Task: estimate the HSE06 with spin-orbit coupling result for trigonal RbPSe₃ in P3₁21, trigonal.
Answer: Rashba contribution to the spin texture at the valence band edge (HSE06) 0.00 %